The (11-2) surface plane of monoclinic Zn$_{2}$Ni$_{3}$SnO$_{8}$ (C2/m) was studied in r²SCAN, where its γ$_{surf}$ equals 1.32 J m-2. The (310) surface plane of monoclinic TaV$_{5}$C$_{3}$ (C2/m) was studied in r²SCAN, where its γ$_{surf}$ equals 2.79 J m-2. Within r²SCAN, the (10-12) surface of MnFeAl (P63/mmc) is found to have a γ$_{surf}$ of 1.85 J m-2. Within r²SCAN, the (110) surface of MgZn3O4 (Pmn21) is found to have a γ$_{surf}$ of 1.19 J m-2. Within r²SCAN, the (111) surface of Mn15Ni16Ag (Fm-3m) is found to have a γ$_{surf}$ of 2.26 J m-2. The (110) surface plane of cubic Y$_{3}$MgO (Pm-3m) was studied in r²SCAN+rVV10, where its γ$_{surf}$ equals 1.45 J m-2. The (116) surface plane of tetragonal Ni$_{5}$InAl$_{2}$ (I4/mmm) (treated as non-magnetic) was studied in r²SCAN (remark: perhaps lowered by a distortion), where its γ$_{surf}$ equals 1.74 J m-2. The (100) surface of EuMn2O5 (Pbam) was studied in r²SCAN, where its γ$_{surf}$ equals 1.09 J m-2. The (02-21) surface plane of trigonal CoNiAs$_{2}$ (P-3m1) was studied in r²SCAN, where its γ$_{surf}$ equals 1.01 J m-2. Within r²SCAN, the (015) surface plane of orthorhombic Mg$_{6}$Pb$_{2}$Si (Immm) is found to have a γ$_{surf}$ of 0.61 J m-2. Within r²SCAN, the (101) surface of Ce2Ni2Zn (Immm) is found to have a γ$_{surf}$ of 1.21 J m-2. The (11-21) surface of ZrTi2 (P6/mmm) was studied in r²SCAN, where its γ$_{surf}$ equals 1.99 J m-2. The (11-5) surface plane of triclinic RbSbF$_{5}$ (P1) was studied in r²SCAN+rVV10 (remark: perhaps lowered by a distortion), where its γ$_{surf}$ equals 0.25 J m-2. Within r²SCAN, the (001) surface of Ir2NbAl (P4/mmm) is found to have a γ$_{surf}$ of 2.76 J m-2. Within r²SCAN, the (210) surface plane of tetragonal Th$_{2}$MgGe$_{2}$ (P4/mbm) is found to have a γ$_{surf}$ of 1.13 J m-2. The (100) surface plane of monoclinic CaSnGeO$_{5}$ (C2/c) was studied in r²SCAN, where its γ$_{surf}$ equals 0.86 J m-2. Within r²SCAN, the (31-1) surface plane of monoclinic Sr$_{2}$MgTeO$_{6}$ (C2/m) is found to have a γ$_{surf}$ of 1.36 J m-2. Within r²SCAN, the (211) surface plane of orthorhombic AcCoC$_{2}$ (Amm2) (treated as non-magnetic) is found to have a γ$_{surf}$ of 1.36 J m-2. Within r²SCAN, the (221) surface plane of tetragonal Cu$_{16}$Zn$_{8}$SnGe$_{7}$S$_{32}$ (P-42m) (remark: may be polar) is found to have a γ$_{surf}$ of 0.61 J m-2. Within r²SCAN, the (0001) surface plane of multilayer Ti$_{3}$C$_{2}$ MXene is found to have a γ$_{surf}$ of 1.73 J m-2. Within r²SCAN+rVV10, the (001) surface plane of monoclinic LaIn$_{7}$Se$_{20}$ (Cm) is found to have a γ$_{surf}$ of 0.24 J m-2. wallisite CuPbTlAs2S5(010) was studied in r²SCAN, where its γ$_{surf}$ equals 0.17 J m-2. Within r²SCAN+rVV10, the (10-10) surface plane of hexagonal YRh$_{2}$Si (P6$_{3}$/mmc) is found to have a γ$_{surf}$ of 2.20 J m-2. Within r²SCAN, the (010) surface plane of orthorhombic Cu$_{3}$AsS$_{4}$ (Pmn2$_{1}$) is found to have a γ$_{surf}$ of 0.29 J m-2.